Simulation summary

Formula, Space group, Case, Theory, Result
rutile TiO2, P42/mnm, +0.75% biaxial strain in the (001) plane, GFN1-xTB (tight binding), elastic strain energy 0.733 meV/atom; mean in-plane normal stress in the tension-positive convention 1.685 GPa
orthorhombic FeNiSi2, Pmn2_1, -4.5% isotropic strain within the (001) plane, PET-OMat-S (machine-learned potential), elastic strain energy 51.48 meV/atom; mean in-plane normal stress in the tension-positive convention -16.01 GPa
rhombohedral ordered Cd0.5Zn0.5Se0.5Te0.5, R3m, uniaxial [1-100] strain of +0.5%, PET-MAD-S 1.6 (machine-learned potential), elastic strain energy 0.087 meV/atom; σ_uniaxial (tensile > 0) 0.240 GPa
InAl3N4, P3m1, -1.2% uniaxial strain along [0001], DFT (PBEsol), elastic strain energy 1.593 meV/atom; σ_uniaxial (tensile > 0) -3.514 GPa